Compound	Space group	System	Method	Remark	Result
beta-Si3N4	-	C–Mg defect pair (C_Si–Mg_Si), charge -1, spin 1/2, about C1 symmetry, nucleus: Mg with 4 N at 1.94 to 2.02 Å, part of the defect, 3.24 Å from the atom with the most spin	DD-PBE0 on HSE06 geometries	the isotropic part lacks core polarization	²⁵Mg isotropic hyperfine coupling constant 1.20 MHz; b(²⁵Mg) = (A∥ − a)/2 -0.11 MHz
cubic In2O3	-	Mo–F defect pair (Mo_In–F_i), charge 0, spin 1, on the In site with 6 O at a mean 2.19 Å, about C1 symmetry, nucleus: In with 6 O at 2.17 to 2.22 Å, 3.39 Å from the atom with the most spin	r2SCAN on HSE06 geometries	-	NQCC of ¹¹⁵In 155 MHz; atomic spin population (Voronoi partitioning) 0.010 electrons
single Ta atom inserted into an amorphous SiN:H network with 20 at.% H	-	q = 0 e, averaged over the simulation cells	DFT (r2SCAN)	the glass is a bond-switching model	Bader charge on the tantalum (Ta) atom at the migration transition state 1.83 e; M_tot (migration transition state) 1 μ_B; d_min(Ta–X), X = any atom, migration saddle point 1.75 Å; saddle-point strain energy of the amorphous network during migration 10.26 eV
MgO	Fm-3m	Li on Mg's site next to Li on Mg's site, charge 0, spin 1, about D2h symmetry, nucleus: Mg with 6 O at 2.04 to 2.12 Å, 2.1 Å from the atom with the most spin, mean of 4 alike	PBEsol on HSE06 geometries	HSE06, which gave the structure, may spread the hole too far; not a gapped ground state in this method; the isotropic part lacks core polarization	²⁵Mg isotropic hyperfine coupling constant 1.23 MHz; b(²⁵Mg) = (A∥ − a)/2 -0.18 MHz
amorphous mixed oxide of indium, gallium and zinc in the atomic proportions 1:4:1	-	O atom (of a hydroxyl; neighbours Ga at 1.91 Å (which has 5 O), Ga at 1.95 Å (5 O); H at 0.980 Å; 0.98 Å from the defect) at interstitial H (charge -1; as a hydroxyl; nearest metals Ga at 2.4 Å, Ga at 2.6 Å, Zn at 2.7 Å, Ga at 2.8 Å and In at 3.0 Å)	HSE06 ΔSCF on r2SCAN geometries	a learned potential made the glass; it may ionize in a larger cell; metals trap two of the electrons, and in HSE06 such forms are almost never as stable as charge +1; without the cell's charged background, about 0.2 eV higher per unit of positive charge	E_B(O 1s) − ⟨E_B(O 1s, defect-free film)⟩ 1.71 eV
BN	F-43m	Cr on B's site, charge -1, spin 2, about Cs symmetry, nucleus: Cr with 4 N at 1.84 to 1.87 Å, part of the defect and with the most spin	hybrid DFT (HSE06)	transition-metal guests' couplings missed their lab check; the orbital term is left out, and may be large	smallest-magnitude principal HFCC A_ii(⁵³Cr) 6.67 MHz; second-strongest principal component of the chromium-53 hyperfine interaction 11.2 MHz; largest-magnitude principal HFCC A_ii(⁵³Cr) 29.2 MHz; core contribution to the hyperfine constant A_iso(⁵³Cr) 43.1 MHz
the gas-phase protolysis Ti(OH)Cl3 + H2O → Ti(OH)2Cl2 + HCl	-	-	ωB97X-D3(BJ)	-	ΔS_rxn at 298 K and 1 bar -21.8 J/(mol K); ZPE contribution to the enthalpy of reaction -6.8 kJ mol⁻¹
non-polar orthorhombic (Pbcn) HfO2 with Al on 3.12% of the cation sites and P on 3.12% of the cation sites	-	stress-free, one quasi-random Hf30AlPO64 cell	DFT (r2SCAN)	not checked against measurements; a more distorted form of the stress-free polar phase is lower	energy above the polar orthorhombic phase (Pca2_1) 7.4 meV per formula unit